Calculated properties

When an O atom (neighbours Ga at 1.89 Å (which has 5 O), Zn at 2.11 Å (4 O), In at 2.18 Å (6 O), In at 2.20 Å (6 O)) in amorphous InGaZnO₄ (defect-free, melt-quenched sample 4, broadened by 1 eV, energy scale aligned to the experimental peak of ZnO) is calculated with r2SCAN with half a core hole (remark: such values missed their lab check; a learned potential made the glass), the E_onset (O K-edge, σ = 0.25 Mb) is 531.76 eV, the center of gravity of the O K-edge absorption from 528 to 548 eV is 539.00 eV, the X-ray absorption peak energy E_p (O K edge, 1st of 3 peaks) is 534.1 eV, the hν at the 2nd of 3 O K-edge absorption maxima is 536.6 eV and the O K-edge XANES peak position (peak 3 of 3) is 539.1 eV.